{"compound": "amorphous InGaZnO4 (a-InGaZnO4)", "system": "O atom (bonded to 1 In, 1 Ga and 1 Zn; 3.04 Å from the defect) at an O vacancy (charge 0; the missing O was bonded to 1 In, 1 Ga and 1 Zn; nearest metals Ga at 1.8 Å, In at 2.1 Å, Zn at 2.4 Å, Ga at 2.8 Å and Ga at 3.2 Å)", "method": "r2SCAN meta-GGA", "remark": "such values missed their lab check; a learned potential made the glass; it may ionize in a larger cell", "quadrupole coupling C_Q of ¹⁷O [MHz]": 5.80, "field-gradient asymmetry η": 0.35}